First-principles data

1. bare (111)-oriented copper surface, O atom (bonded to C; one of 2 alike) of intact adsorbed RuCpEt(CO)2, θ = 1.14 nm⁻²: PBEsol ΔSCF on r2SCAN+rVV10 geometries (remark: its lab check passed, but had no case like this) O 1s core-level binding energy relative to EF (calibrated against one experimental peak) 531.75 eV
2. hafnium oxide (P4_2/nmc, no. 137), Ni substituting for Hf, using elemental reference phases for the atomic chemical potentials: hybrid DFT (HSE06) (remark: a hybrid suits this metal reservoir poorly; not checked against measurements) formation energy at the VBM for charge state -2 13.38 eV, formation energy at the VBM for charge state -3 18.24 eV, formation energy at the VBM for charge state -4 23.85 eV